First-principles data

At the r2SCAN+rVV10 level, Ag2FeI4 [I-42m] shows a net magnetization of 0.0 Bohr magnetons per atom.

At the r2SCAN+U level, Ni2MgLi3O6 [C2/m, no. 12] shows a density ρ of 4.34 g cm⁻³, an E_compound − E_competing phases of 44 meV/atom and a density of states at the Fermi level of 0.27 per eV per atom.

According to r²SCAN, Mn6PdAu2 [I4/mmm] has a net magnetization of 0.0 Bohr magnetons per atom.

According to r2SCAN+rVV10, PrTlTe2 [R-3m, no. 166] has a formation enthalpy of -1.3 eV/atom.

At the r²SCAN level, BaWON2 [P3m1] shows a density ρ of 8.91 g cm⁻³ and a cohesive energy of 5.99 eV/atom.

At the GGA-PBE level, RhCr [P4/mmm, no. 123] shows a largest site-resolved magnetic moment of 1.93 μB, a saturation magnetic polarisation Js of 0.00 T, an absolute value of the spin polarization at EF of 0.0 % and an energy of the lowest non-ferromagnetic order relative to the ferromagnetic state of -79 meV per magnetic atom.

At the r²SCAN level, L21 MnNi2Si shows a volume of 11 A^3/atom.

According to r²SCAN, copper iron sulfide (CuFeS2) [P-42m, no. 111] has a formation enthalpy of -0.5 eV/atom. In experiments on CuFeS2 (tetragonal, I-42d), the formation enthalpy is -181 kJ/mol.

At the r²SCAN level, Fe5NaO8 [R3m, no. 160] shows a formation enthalpy of -1.7 eV/atom.

According to r²SCAN, mercuric selenide (HgSe) [I4, no. 79] (without spin polarization) has a density ρ of 5.99 g cm⁻³ and a cohesive energy of 1.68 eV/atom. Experimentally, HgSe (F-43m) has a cohesive energy of 344 kJ/mol (heats of formation). Experimentally, HgSe (zincblende, F-43m) has a density of 8.22 g/cm³.

According to r2SCAN+rVV10, BiLuNa2S4 [R-3m, no. 166] has a computed E_gap of 2.1 eV.

According to r2SCAN+rVV10, PbNa2I4 [Cmmm, no. 65] has a net magnetization of 0.0 Bohr magnetons per atom.